{"compound": "beta-Ga2O3", "space_group": "C2/m", "system": "Nb on Ga's site, octahedral Ga site, charge +1, 1 unpaired electron, no free-carrier scattering, averaged over directions", "method": "r2SCAN + T-matrix and Boltzmann transport", "remark": "this method missed its lab check on dopants that give free carriers; the defect's scattering is probably a little low; leaves out scattering by the defect's spin or reorientation", "κ_ph (T = 300 K, n_def = 1 × 10¹⁷ cm⁻³) [W m⁻¹ K⁻¹]": 18.7, "κ_ph (T = 300 K, n_def = 1 × 10¹⁸ cm⁻³) [W m⁻¹ K⁻¹]": 18.7, "phononic thermal conductivity at room temperature with 1 × 10¹⁹ defects per cubic centimetre [W m⁻¹ K⁻¹]": 18.5, "lattice thermal conductivity κ_L (300 K, 1e20 defects/cm³) [W m⁻¹ K⁻¹]": 17.0, "k_L (300 K, defect conc. 1e21 cm⁻³) [W m⁻¹ K⁻¹]": 11.7}
{"compound": "C", "space_group": "Fd-3m, no. 227", "system": "Ca on a lattice site, uncharged defects, concentration 1×10^20 cm^-3", "method": "HSE06 (partly with r2SCAN force constants) + T-matrix and Boltzmann transport", "remark": "the same calculation in r2SCAN missed its lab check; rough, as its electronic state depends on the k-points", "LTC at room temperature with the defect modelled solely by its mass difference ΔM [W m⁻¹ K⁻¹]": 910, "κ_L (300 K, defect IFC perturbation only) [W m⁻¹ K⁻¹]": 670}
{"compound": "ZnInGaO4 (zinc indium gallium oxide)", "space_group": "R3m, no. 160", "system": "substitutional Pb impurity at the In site, ordered host, defect charge +1, defect density 1E20/cm³, carrier scattering of phonons omitted, direction-averaged", "method": "HSE06 (partly with r2SCAN force constants) + T-matrix and Boltzmann transport", "remark": "the same calculation in r2SCAN missed its lab check on dopants that give free carriers; the defect's scattering is probably a little low; the real, disordered material conducts heat much less well", "κ_L (300 K, defect IFC perturbation only) [W m⁻¹ K⁻¹]": 24.0}
{"compound": "3C-SiC", "space_group": "F-43m", "system": "In on C's site, charge +1, 2 unpaired electrons, no free-carrier scattering, 1e20 defects/cm³", "method": "PBEsol (partly with r2SCAN force constants) + T-matrix and Boltzmann transport", "remark": "the same calculation in r2SCAN missed its lab check on dopants that give free carriers; the defect's scattering is probably a little low; leaves out scattering by the defect's spin or reorientation; may not be converged in the phonon mesh; rough, as its electronic state depends on the k-points", "κ_L (300 K, defect IFC perturbation only) [W m⁻¹ K⁻¹]": 171}
{"compound": "AlN (aluminum nitride)", "system": "substitutional Pd impurity at the Al site, charge state -3, free-carrier scattering neglected, defect concentration 1 × 10²⁰ cm⁻³, directionally averaged", "method": "PBEsol (partly with r2SCAN force constants) + T-matrix and Boltzmann transport", "remark": "the same calculation in r2SCAN missed its lab check on dopants that give free carriers; from a small supercell, whose images affect the defect strongly; rough, as an atom is too loosely held to be harmonic", "LTC at room temperature with the defect modelled solely by its mass difference ΔM [W m⁻¹ K⁻¹]": 136}
{"compound": "monoclinic HfO2", "system": "substitutional As impurity at the O site, O_3c site, defect charge +1, As relaxed to an interstitial-like position next to the vacated site, n_def = 1×10²⁰ cm⁻³, without scattering by free carriers, averaged over x, y and z", "method": "HSE06 (partly with r2SCAN force constants) + T-matrix and Boltzmann transport", "remark": "the same calculation in r2SCAN missed its lab check on dopants that give free carriers; the defect's scattering is probably a little low; the host's anharmonic force constants fit less well than usual", "LTC at room temperature with a 20 nm boundary MFP [W m⁻¹ K⁻¹]": 4.33, "LTC at room temperature with a 100 nm boundary MFP [W m⁻¹ K⁻¹]": 6.12, "LTC at room temperature with a 1000 nm boundary MFP [W m⁻¹ K⁻¹]": 8.25}
{"compound": "zinc-blende AlP", "space_group": "F-43m, no. 216", "system": "Mg interstitial defect, charge state +2, free-carrier scattering neglected, defect concentration 1 × 10²⁰ cm⁻³", "method": "PBEsol (partly with r2SCAN force constants) + T-matrix and Boltzmann transport", "remark": "the same calculation in r2SCAN missed its lab check on dopants that give free carriers; the defect's scattering is probably a little low", "LTC at room temperature with a 20 nm boundary MFP [W m⁻¹ K⁻¹]": 8.82, "LTC at room temperature with a 100 nm boundary MFP [W m⁻¹ K⁻¹]": 17.8, "LTC at room temperature with a 1000 nm boundary MFP [W m⁻¹ K⁻¹]": 34.6}
{"compound": "alpha-Al2O3", "space_group": "R-3c, no. 167", "system": "C interstitial defect, defects of charge -2, no scattering by free electrons or holes, mean over crystal directions", "method": "HSE06 (partly with r2SCAN force constants) + T-matrix and Boltzmann transport", "remark": "the same calculation in r2SCAN missed its lab check on dopants that give free carriers; the defect's scattering is probably a little low", "κ_ph (T = 300 K, n_def = 1 × 10¹⁷ cm⁻³) [W m⁻¹ K⁻¹]": 37.3, "κ_ph (T = 300 K, n_def = 1 × 10¹⁸ cm⁻³) [W m⁻¹ K⁻¹]": 37.1, "phononic thermal conductivity at room temperature with 1 × 10¹⁹ defects per cubic centimetre [W m⁻¹ K⁻¹]": 35.4, "lattice thermal conductivity κ_L (300 K, 1e20 defects/cm³) [W m⁻¹ K⁻¹]": 26.2, "k_L (300 K, defect conc. 1e21 cm⁻³) [W m⁻¹ K⁻¹]": 12.3}
{"compound": "zinc-blende Ge0.5Si0.5", "space_group": "F-43m, no. 216", "system": "substitutional Er impurity at the Ge site, ordered model, q = +1, Er relaxed off-site, without phonon–carrier scattering, n_def = 1×10²⁰ cm⁻³", "method": "r2SCAN + T-matrix and Boltzmann transport", "remark": "this method missed its lab check on dopants that give free carriers; the real, disordered material conducts heat much less well; sensitive to a small gap between the defect's levels", "LTC at room temperature with the defect modelled solely by its mass difference ΔM [W m⁻¹ K⁻¹]": 53.5, "κ_L (300 K, defect IFC perturbation only) [W m⁻¹ K⁻¹]": 34.9}
{"compound": "GaN (gallium nitride)", "system": "substitutional Nb impurity at the Ga site, q = +1, spin 1/2, defects at 1×10²⁶ m⁻³, phonon-electron scattering omitted, mean over crystal directions", "method": "PBEsol (partly with r2SCAN force constants) + T-matrix and Boltzmann transport", "remark": "the same calculation in r2SCAN missed its lab check on dopants that give free carriers; the defect's scattering is probably a little low; leaves out scattering by the defect's spin or reorientation; from a small supercell, whose images affect the defect strongly; sensitive to a small gap between the defect's levels", "LTC at room temperature with a 20 nm boundary MFP [W m⁻¹ K⁻¹]": 16.5, "LTC at room temperature with a 100 nm boundary MFP [W m⁻¹ K⁻¹]": 36.4, "LTC at room temperature with a 1000 nm boundary MFP [W m⁻¹ K⁻¹]": 64.2}
{"compound": "Ge", "system": "Pt interstitial defect, uncharged defects, concentration 1×10^20 cm^-3", "method": "HSE06 (partly with r2SCAN force constants) + T-matrix and Boltzmann transport", "remark": "the same calculation in r2SCAN missed its lab check; from a small supercell, whose images affect the defect strongly; rough, as an atom is too loosely held to be harmonic", "lattice thermal conductivity κ_L at room temperature with the defect modeled as a massless force-constant perturbation [W m⁻¹ K⁻¹]": 40.1}